DFT results

BaMo3S3 (space group P63/m) by DFT-r2SCAN → formation energy per atom -1.08 eV/atom